Simulation summary

We ran r²SCAN on Na3CuTa3NbO12 in R3 and found that its shear modulus is 77 GPa and its Young's modulus is 198 GPa. We ran r²SCAN on Y3Ni3Ir(14-50) in R-3 (no spin) and found that its work function is 3.52 eV. We ran r2SCAN+rVV10 on Bi2MoO5Cl2(001) in C2/m and found that its semilocal ionisation energy is 8.46 eV and its semilocal electron affinity is 6.01 eV. We ran r²SCAN on Fe5As2Te2 in P42/m and found that its volume is 17.9 Å³/atom.